Task: estimate the CCSD(T) embedded in MP2 result for CH3NH2 on a Si–Si dimer of Si(100) at +3% strain.
Answer: intact-molecule binding energy E$_b$ 1.35 eV, hydrogen transfer barrier 0.739 eV, dissociative adsorption energy (positive if bound) 2.54 eV and energy release on dissociation of the adsorbed molecule 1.19 eV

Q: What does PySCF (PBE0-D3) give for strained Si(100) (ε = +1%) with SiH$_3$NH$_2$ adsorbed at a Si–Ge surface dimer?
A: The intact-molecule binding energy E$_b$ is 1.36 eV, the hydrogen transfer barrier is 0.667 eV, the dissociative adsorption energy (positive if bound) is 2.52 eV and the energy release on dissociation of the adsorbed molecule is 1.16 eV.

Task: estimate the PySCF (PBE-D3) result for H$_2$O adsorbed on a Si–Si dimer of the Si(100) surface under +1% strain.
Answer: intact-molecule binding energy E$_b$ 0.659 eV, hydrogen transfer barrier 0.0833 eV, dissociative adsorption energy (positive if bound) 2.64 eV and energy release on dissociation of the adsorbed molecule 1.98 eV